elementary step Si3H8* → SiH3SiH2* + SiH3* over the Si termination of hexagonal MoSi2(10-11) by r2SCAN+rVV10//rev-vdW-DF2 (remark: the same calculation in rev-vdW-DF2 missed its lab check; a lower path, on which other bonds change too, may exist; further bonds break past the saddle) → activation barrier from the adsorbed reactant 1.08 eV, energy of the transition state relative to the gas-phase reactant 0.60 eV
Al(CH3)2Br* dissociation into Al(CH3)Br* and CH3* on Mo(321) by r2SCAN+rVV10//rev-vdW-DF2 (remark: the same calculation in rev-vdW-DF2 missed its lab check; the saddle is mainly another motion than the bond's breaking; further bonds break past the saddle) → activation barrier from the adsorbed reactant 0.07 eV, energy of the transition state relative to the gas-phase reactant -3.22 eV
Ru(10-15)-mediated fragmentation of Al(CH3)* into Al* and CH3* by RPBE//rev-vdW-DF2 → activation barrier from the adsorbed reactant 0.36 eV
reaction Sc(acac)2* → Sc(acac)* + acac* on Al/Sc-terminated Al3Sc(111), acac: acetylacetonate by rev-vdW-DF2 (remark: this method missed its lab check; an earlier saddle may be higher) → activation barrier from the adsorbed reactant 0.76 eV
dissociation of adsorbed IrI3 into adsorbed IrI2 and I on the Al/Ir-terminated IrAl(110) surface by rev-vdW-DF2 (remark: this method missed its lab check) → activation barrier from the adsorbed reactant 0.07 eV
the reaction NiCl2* → NiCl* + Cl* on Ni-terminated δ-Ni2Si(100) (axes b < a < c) by r2SCAN+rVV10//rev-vdW-DF2 (remark: the same calculation in rev-vdW-DF2 missed its lab check) → activation barrier from the adsorbed reactant 0.22 eV, energy of the transition state relative to the gas-phase reactant -3.47 eV
the reaction Ir(EtCp)(chd)* → Ir(cyclo[C(CHCH3)CHCHCHCH])(chd)* + H* on Ir(111) precovered with 7.4 O per nm², 1.61 nm² cell, chd: 1,3-cyclohexadiene by optB88-vdW//rev-vdW-DF2 (remark: the same calculation in rev-vdW-DF2 missed its lab check on clean surfaces' barriers; includes a transfer of charge that depends on the cell, and is probably overstated; an adsorbed state may be short-lived; the barrier may be too high, as the path starts above the reactants' lowest state) → activation barrier from the adsorbed reactant 1.19 eV
the reaction cyclo[CCHCHCHCH]* → cyclo[CCHCCHCH]* + H* on N-terminated ε-TaN(10-11) by rev-vdW-DF2 (remark: this method missed its lab check) → activation barrier from the adsorbed reactant 1.66 eV
Rh–ring bond cleavage in adsorbed Rh(cyclo[C(CHCH3)CHCHCHCH]) on Rh(111), giving Rh* and cyclo[C(CHCH3)CHCHCHCH]* by RPBE//rev-vdW-DF2 → activation barrier from the adsorbed reactant 0.44 eV
C2H2 dissociation (C2H2* → 2 CH*) on the Si termination of PtSi(011) (b < a < c setting) by rev-vdW-DF2 (remark: this method missed its lab check; the surface itself rearranges) → activation barrier from the adsorbed reactant 2.78 eV, energy of the transition state relative to the gas-phase reactant 0.49 eV
the reaction SiIOC(CH3)(CHC(CH3)(O))* → SiOC(CH3)(CHC(CH3)(O))* + I* on Si-terminated MnP-type RhSi(011) (axes b < a < c) by r2SCAN+rVV10//rev-vdW-DF2 (remark: the same calculation in rev-vdW-DF2 missed its lab check) → activation barrier from the adsorbed reactant 0.94 eV
CH2NH* dissociation into CH2* and NH* on Cu(111) by r2SCAN+rVV10//rev-vdW-DF2 (remark: the same calculation in rev-vdW-DF2 missed its lab check) → activation barrier from the adsorbed reactant 1.30 eV, energy of the transition state relative to the gas-phase reactant 0.38 eV
dissociation of adsorbed NiI2 into adsorbed NiI and I on the Ni/Si-terminated NiSi(111) surface by r2SCAN+rVV10//rev-vdW-DF2 (remark: the same calculation in rev-vdW-DF2 missed its lab check) → activation barrier from the adsorbed reactant 0.12 eV
*SiH2N(C(CH3)(NCH3))(CH3) → *SiHN(C(CH3)(NCH3))(CH3) + *H on CoSi(100) (Co/Si-term.) by rev-vdW-DF2 (remark: this method missed its lab check; the top lies below the separated reactants or products) → activation barrier from the adsorbed reactant 0.23 eV
the reaction RuH2(PF3)2* → RuH2(PF3)* + PF3* on Ru/Si-terminated CsCl-type RuSi(110) by rev-vdW-DF2 (remark: this method missed its lab check; the barrier may be too low, as DFT didn't follow the whole path) → activation barrier from the adsorbed reactant 0.97 eV
reaction Al(Me-amd)(CH3)* → Al(Me-amd)* + CH3* on Al-terminated RuAl(100), Me-amd: N,N'-dimethylacetamidinate by RPBE//rev-vdW-DF2 → activation barrier from the adsorbed reactant 1.14 eV
the reaction H2O* → OH* + H* on Si-terminated CoSi2(111) precovered with 16.1 Si per nm², 1.12 nm² cell by rev-vdW-DF2 (remark: this method missed its lab check on clean surfaces' barriers) → activation barrier from the adsorbed reactant 0.27 eV, reverse activation barrier from the separately adsorbed products 1.54 eV, energy of the transition state relative to the gas-phase reactant 0.10 eV
the reaction CHOH* → COH* + H* on Al/Rh-terminated RhAl(110) by optB88-vdW//rev-vdW-DF2 (remark: the same calculation in rev-vdW-DF2 missed its lab check) → activation barrier from the adsorbed reactant 0.78 eV
reaction Al(iPr-amd)I* → AlI* + iPr-amd* on Al/Ni-terminated NiAl(110), iPr-amd: N,N'-diisopropylacetamidinate by RPBE//rev-vdW-DF2 (remark: a bond is so stretched that an adsorbate may be little more than its pieces; the saddle has no imaginary mode on a rigid slab; the barrier may be far too high, as the path may not begin at the reactant's lowest pose; DFT didn't follow the whole path) → activation barrier from the adsorbed reactant 1.57 eV
elementary step SiHOCH3* → SiOCH3* + H* on the Si-terminated (210) surface of HfSi (cell with b < c < a) by RPBE//rev-vdW-DF2 → activation barrier from the adsorbed reactant 0.57 eV
*CH3NH → *CH3N + *H on TaSi2(10-12) (Si-terminated) by RPBE//rev-vdW-DF2 → activation barrier from the adsorbed reactant 1.23 eV
elementary step SiBrI3* + * → SiI3* + Br* on C54-TiSi2(111) with Si termination by rev-vdW-DF2 (remark: this method missed its lab check; only an estimate, as no saddle converged) → activation barrier from the adsorbed reactant 0.22 eV, energy of the transition state relative to the gas-phase reactant -0.53 eV
CH3C(CH)CH3(ads) → CH3C(C)CH3(ads) + H(ads) on the W(110) surface by r2SCAN+rVV10//rev-vdW-DF2 (remark: the same calculation in rev-vdW-DF2 missed its lab check) → activation barrier from the adsorbed reactant 0.36 eV
dissociation of adsorbed Ti(NH3)F2 into adsorbed Ti(NH2)F2 and H on the N/Ti-terminated TiN(100) surface by r2SCAN+rVV10//rev-vdW-DF2 (remark: the same calculation in rev-vdW-DF2 missed its lab check; the barrier may be too low, as DFT didn't follow the whole path) → activation barrier from the adsorbed reactant 0.69 eV